Calculated properties

a shorted capacitor of wurtzite Al0.67Sc0.33N (0001) on Pt(111) and under W-ended WN(0001), 8 cation planes thick, ordered alloy with zigzag chains of the rarer cation, fcc Pt and NiAs-type WN strained to fit the film, abrupt single-domain model, polarized away from the top interface
functional: spin-polarized r2SCAN+rVV10 on geometries relaxed without spin
remark: the same calculation in HSE06 missed its lab check
electron barrier height for polarization directed away from the interface: 0.73 eV
φ$_{Bn}$ at the interface where P points from the film into the electrode: 2.23 eV
hole Schottky barrier height with polarization pointing away from the interface: 2.68 eV
p-type Schottky barrier with polarisation pointing towards the interface: 1.18 eV

gallium zinc oxide (amorphous, 2 Ga per 1 Zn), Zn atom (bonded to 4 O; 3.07 Å from the defect) at interstitial H (charge -1; as a hydroxyl; nearest metals Ga at 2.4 Å, Zn at 2.5 Å, Zn at 3.1 Å, Ga at 3.1 Å and Zn at 3.2 Å)
functional: LAK on r2SCAN geometries
remark: such values missed their lab check; a learned potential made the glass; it may ionize in a larger cell; metals trap two of the electrons; the sign means little, as η is near 1
⁶⁷Zn NQCC (C_Q): 23.8 MHz

InSb (F-43m) with Ga on 3.12% of the In sites (4.5×10²⁰ cm⁻³), periodic array of neutral dopants, at the undoped r2SCAN+rVV10 lattice, no spin-orbit coupling
functional: LAK on r2SCAN geometries
remark: not checked against measurements
ratio of free-carrier concentration in the host bands to dopant concentration: 0.00

Si$_{0.5}$Ge$_{0.5}$(100) with Si–OH and Ge–H on every dimer, alternating sides along the dimer row, N atom (in F2N; bonded to 2 F, and to Ge of the surface) of reacted NF3 (split into F2N (on Ge) and F (on Si)), coverage 0.82 per nm²
functional: HSE06 ΔSCF on r2SCAN+rVV10 geometries
remark: one random arrangement of the alloy; other products may be lower; less sure, as electrons probably drifted into a level that the hole pulls down
N 1s core-level binding energy (CLBE, from the surface's pre-adsorption vacuum level, aligned to one measured peak): 406.60 eV

ZrO$_{2}$($\bar{1}$11) (monoclinic, clean surface), surface O atom (bonded to 2 Zr, and to Si of the adsorbate; 0.1 Å above the adsorbate-free surface's top heavy atom) beside intact adsorbed SiH(NMe2)3, coverage 0.75 per nm²
functional: r2SCAN ΔSCF on r2SCAN+rVV10 geometries
remark: its lab check passed, but had no case like this
O 1s core-level binding energy (CLBE, from the surface's pre-adsorption vacuum level, aligned to one measured peak): 535.28 eV
O 1s core-level shift with respect to the substrate line: 0.13 eV
initial-state term of ΔE$_{B}$(O 1s) relative to the substrate line: -0.38 eV
final-state contribution to the O 1s core-level shift relative to the substrate peak: 0.51 eV

amorphous In-Zn oxide (In:Zn = 2:1), O atom (bonded to 4 In at 2.13 to 2.42 Å), defect-free, quenched sample 8
functional: HSE06 on r2SCAN geometries
remark: such values missed their lab check; a learned potential made the glass
C_Q(¹⁷O): 2.00 MHz

amorphous In-Ga-Zn oxide (In:Ga:Zn = 3:1:1), O atom (bonded to 3 In and 1 Ga; 3.84 Å from the defect) at interstitial H (charge -1; as H on metal; nearest metals Zn at 1.9 Å, In at 1.9 Å, In at 2.1 Å, In at 3.1 Å and In at 3.2 Å)
functional: LAK on r2SCAN geometries
remark: such values missed their lab check; a learned potential made the glass; usually not the lowest form at this charge; includes a lasting rearrangement of the glass
C_Q(¹⁷O): 2.51 MHz

bare Mo(110) surface, band of the C-H stretch of CH3 bonded to N (the higher in wavenumber of 2 such; 2 modes per cell) at the reacting site before the step NMe2* + H* → HNMe2 (earlier: HNMe2 dissociates at a bond to H), 1.1 nm² cell
functional: rev-vdW-DF2
remark: not checked against measurements
IR intensity per cell with the field normal to the surface: 61 km/mol

ion-pair process e⁻ + GeCl$_{3}$(NSi$_{2}$H$_{6}$)(g) → GeCl$_{3}$⁻(g) + NSi$_{2}$H$_{6}$⁺(g, rearranged) + e⁻
functional: CCSD(T)//ωB97X-D3(BJ)
remark: not checked against measurements
thermochemical threshold at 0 K: 5.94 eV

bare Al(111), ordered monolayer of the sulfonic acid C18H38O3S (R-SO3H → RSO3* + ½ H2, R = octadecyl)
functional: rev-vdW-DF2
remark: this kind of calculation missed its lab check
grafting density giving the lowest per-molecule energy (of 3.63, 4.15 and 4.84): 3.63 molecules/nm²

reaction Hf(NH2)(Cp)* → Hf(Cp)* + NH2* on Hf/N-terminated HfN(100)
functional: harmonic transition-state theory on r2SCAN+rVV10//rev-vdW-DF2
remark: the same calculation in rev-vdW-DF2 missed its lab check on barriers
decadic logarithm of the forward rate coefficient in s⁻¹ at 200 °C: -3.3
decadic logarithm of the forward rate coefficient in s⁻¹ at 300 °C: -0.5
decadic logarithm of the forward rate coefficient in s⁻¹ at 400 °C: 1.5
log10 of the reverse rate constant in s⁻¹ at 300 °C, per site at unit coverages: 9.5

W (Pm$\bar{3}$n), A15 structure, in shear on (011) along [100], other stresses relaxed
functional: r²SCAN
elastic strain energy per atom at a shear strain of 21%: 225.0 meV/atom
elastic strain energy per atom at a shear strain of 24.5%: 297.0 meV/atom
elastic strain energy per atom at a shear strain of 25.8%: 325.1 meV/atom
elastic strain energy per atom at a shear strain of 28%: 370.4 meV/atom
elastic strain energy per atom at a shear strain of 31.5%: 441.5 meV/atom

clean C54-TiSi$_{2}$(001), C atom (bonded to O and Mo, and to Ti of the surface) of intact adsorbed Mo(CO)6, coverage 0.64 per nm²
functional: RPBE ΔSCF on r2SCAN+rVV10 geometries
remark: its lab check passed, but had no case like this; the thin slab distorts; the surface is metastable, as it has a lower form; at best metastable, as a reacted form is lower
C 1s core-level binding energy (CLBE, Fermi-level reference, aligned to one measured peak): 285.45 eV

indium zinc oxide (amorphous, 1 In per 1 Zn), O atom (bonded to 2 In and 2 Zn; 3.85 Å from the defect) at interstitial H (charge +1; as a hydroxyl; nearest metals Zn at 2.5 Å, In at 2.6 Å, In at 2.6 Å, In at 2.7 Å and In at 3.1 Å)
functional: r²SCAN
remark: such values missed their lab check; a learned potential made the glass; includes a lasting rearrangement of the glass
C_Q(¹⁷O): 2.24 MHz
EFG asymmetry parameter η: 0.67

CuAu-I ordered InGaAs$_{2}$ (P$\bar{4}$m2), Re incorporated on the Ga sublattice, an ordered alloy, in its lowest form at each charge
functional: r²SCAN
remark: not checked against measurements
lowest eigenvalue of the elastic dipole tensor in charge state +1, with the Fermi level at the VBM (positive for lattice expansion): -1.0 eV
second-largest principal value of the elastic dipole tensor P$_{ij}$ at q = +1 with the Fermi level at the valence band edge (positive sign for expansion): 1.1 eV
P$_{max}$(q = +1, E$_{F}$ = E$_{VBM}$), largest eigenvalue of the elastic dipole tensor (positive = expansion): 1.1 eV

β-Ga$_{2}$O$_{3}$, Al incorporated on the Ga sublattice paired with Mg incorporated on the Ga sublattice, charge -1, on the Ga site with 6 O at 1.94 to 2.08 Å
functional: r²SCAN
Bader charge on a single O atom at 1.2 Å from the defect centre: -1.46 e
Bader charge on a single O atom at 1.4 Å from the defect centre: -1.42 e
Bader charge on a single O atom at 2.4 Å from the defect centre: -1.39 e
average net Bader charge of 2 oxygen atoms at a distance of 2.5 Å from the defect centre: -1.36 e
Bader charge on a single O atom at 2.6 Å from the defect centre: -1.35 e
Bader charge on a single Ga atom at 2.7 Å from the defect centre: 1.99 e

pristine Co(0001), C atom (bonded to H and 2 C; one of 5 alike) of intact adsorbed MgCp2, coverage 1.19 per nm²
functional: PBEsol ΔSCF on r2SCAN+rVV10 geometries
remark: its lab check passed, but had no case like this; partly dissociated, with a bond stretched by over 18%; at best metastable, as a reacted form is lower
C 1s core-level binding energy (CLBE, Fermi-level reference, aligned to one measured peak): 284.21 eV

bare Au(111), ordered monolayer of the thiol C11H24OS (R-SH → RS* + ½ H2, R = 11-hydroxyundecyl), 4.58 molecules per nm², 1 per cell
functional: rev-vdW-DF2
remark: not checked against measurements; without the metal adatoms that real thiolates bind; without the herringbone reconstruction
SAM formation energy per molecule vs the unfunctionalized surface and gas-phase precursor (negative if exothermic): -1.51 eV
reaction energy per unit area relative to the uncoated surface and gas-phase molecules (negative = favorable): -6.9 eV/nm²

the aqueous equilibrium [LaF4(H2O)3]⁻ ⇌ [LaF4(OH)(H2O)2]²⁻ + H⁺
functional: ωB97M-V/SMD//B3LYP-D4 with 12 explicit outer waters
remark: this method missed its lab check; the method's mean absolute error on like measurements is 1.6 log units
−log₁₀ K$_{a}$ (T = 25 °C): 15.7
ΔG° of reaction at 25 °C: 89.9 kJ/mol

single manganese adatom on copper (110) subjected to 3% in-plane biaxial compression
functional: transition-state theory on PBEsol with r2SCAN+rVV10's prefactor
remark: not checked against measurements
surface-diffusion hop rate per path, second-lowest-barrier direction, 25 °C: 2.6e-08 s⁻¹
surface-diffusion hop rate per path, second-lowest-barrier direction, 100 °C: 0.00030 s⁻¹
surface-diffusion hop rate per path, second-lowest-barrier direction, 250 °C: 13 s⁻¹
surface-diffusion hop rate per path, second-lowest-barrier direction, 400 °C: 4600 s⁻¹

the aqueous cleavage of the Si-N bond of SiF3-NHCH3 (a cluster model of SiCN) by HF2⁻, 3 further explicit waters, etchant at 1 mol/L, associative path
functional: ωB97M-V/SMD//B3LYP-D4
remark: this method missed its lab check
Gibbs free energy of the reactant complex relative to the separated reactants at 25 °C: 27.0 kJ/mol
Gibbs free energy of the first intermediate (adduct) relative to the separated reactants at 25 °C: -20.2 kJ/mol
TS2 free energy vs. free reactants (2 H transfers, 25 °C): -5.9 kJ/mol
Gibbs energy ΔG of the 2nd intermediate (addition complex) relative to the infinitely separated reactants at 25 °C: -57.4 kJ/mol
ΔG(TS3, Si–F formation) vs. separated reactants at 25 °C: -39.6 kJ/mol
free energy of adduct intermediate IM3 with respect to the isolated reactants at 25 °C: -116.8 kJ/mol

non-crystalline InGaZnO$_{4}$ carrying 6.9 OH per nm² of surface, N atom (bonded to 2 C and Zr, and to Ga of the surface; N-C 1.47 Å, N-Zr 2.35 Å, N-surface Ga 2.16 Å) of intact adsorbed ZrCp(NMe2)3, coverage 0.86 per nm²
functional: PBEsol ΔSCF on r2SCAN+rVV10 geometries
remark: not checked against measurements; one small patch, and a learned potential made the glass; the surface is metastable, as it has a lower form; at best metastable, as a reacted form is lower
ΔE$_{B}$ N 1s relative to ZrCp(NMe2)3 in the gas phase, N with 2 C and Zr neighbours, averaged over 3 atoms: 0.18 eV

AlN, Mg incorporated on the Al sublattice paired with Zn incorporated on the Al sublattice, charge +1, spin 3/2, about C1 symmetry, nucleus: Al with 4 N at 1.87 to 1.91 Å, 1.91 Å from the atom with the most spin, mean of 2 alike
functional: HSE
remark: the ground state is unsure; the isotropic part lacks core polarization
²⁷Al principal hyperfine constant A$_{ii}$ (smallest in magnitude): -7.79 MHz
intermediate-magnitude principal value of the ²⁷Al hyperfine tensor: -8.75 MHz
largest-magnitude principal component of A(²⁷Al): -9.03 MHz

BH$_{3}$* → BH$_{2}$* + H* step on an Ru(0001) slab with 3.1 Me-amd per nm² already adsorbed, 1.59 nm² cell, Me-amd: N,N'-dimethylacetamidinate
functional: RPBE//rev-vdW-DF2
remark: any barrier to entering the layer is left out
transition-state level on the energy profile, with the gas-phase reactant as zero: -1.55 eV